At the r2SCAN meta-GGA level, the B_i-H_i defect pair in Cu in Fm-3m, cubic (supercell of 108 sites, d(B–H) = 4.37 Å, no host neighbors in common, CN(B–Cu) = 6, CN(H–Cu) = 6) shows a change in relaxation volume upon pair formation of 0.2 Å3, a largest displacement among the host lattice atoms of 0.16 Å, a Bader charge on B of -0.25 e, a minimum B-Cu distance of 1.94 Å, a Bader charge on H of -0.28 e and a minimum H-Cu distance of 1.82 Å.
According to r2SCAN meta-GGA, the Mn_Al–Mn_Al defect pair in Al in Fm-3m, cubic (108-site supercell, 2.86 Å apart, on lattice sites 2.82 Å apart, sharing 4 host neighbours, parallel moments) has a change in relaxation volume upon pair formation of 0.8 Å3, a largest displacement among the host lattice atoms of 0.10 Å, a Bader charge on Mn of -0.34 e, a minimum Mn-Al distance of 2.75 Å and an off-centre shift of manganese relative to its lattice site of 0.02 Å.